| Formula | Case | Theory | Remark | Vertical emission energy for radiative capture of a hole by the defect in charge state -2 [eV] |
|---|---|---|---|---|
| monoclinic HfO2 | interstitial F complexed with interstitial H (F_i–H_i), net spin 1 μB at charge -1 and 0 μB at charge -2, in a metastable form at charge -2 | DD-r2SCAN | one charge is never the lowest (negative U); the pair isn't bound at some charges; the host also self-traps holes; such values missed their lab check | 5.55 |